{"formula": "orthorhombic (Pca2_1) Hf0.5Zr0.5O2(001) ferroelectric capacitor with Ti-terminated TiN(111) electrodes at zero bias", "case": "8 cation planes thick, ordered alloy, rock-salt TiN strained to fit the film, abrupt single-domain model, polarization counted from cubic fluorite, with 1/2 O added and 1/2 H added for each outermost cation at its top interface, polarized away from the top interface, at the interface that the polarization points away from", "xc": "r2SCAN+rVV10", "remark": "not checked against measurements; the film became distorted at an interface", "max. height of film O above the film's terminating cation layer [Å]": 1.76}